Computed values

ReNb₇Ta₇IrO₄₀ (001) (space group P1) by r²SCAN → specific surface energy 0.70 J m⁻²
InTlS₂ (10-17) (space group R-3m) by r²SCAN → specific surface energy 0.27 J m⁻²
Al₆AgLi (110) (space group Fm-3m) by r²SCAN → specific surface energy 0.85 J m⁻²
Zr₂Hf (401) (space group Cmcm) by r²SCAN → specific surface energy 1.94 J m⁻²